compound & space group & system & method & energy of formation [eV] \\
\hline
NaV$_{3}$O$_{8}$ (sodium trivanadate) & P2$_{1}$/m, monoclinic & neutral interstitial O (O$_\text{i}$), 48-atom cell, from the pure elements & DFT-PBEsol & 0.71 \\